DFT results

compound, system, theory, remark, electronic energy of the S = 2 state relative to the S = 1 state [eV]
gaseous Mo(NtBu), name: (tert-butylimido)molybdenum, ωB97M-V//ωB97X-D3(BJ), a ground state's spin is unsure, 0.19
gaseous WHF2⁻, "triplet, anion of: difluorohydridotungsten", ωB97M-V//ωB97X-D3(BJ), a ground state's spin is unsure, 0.22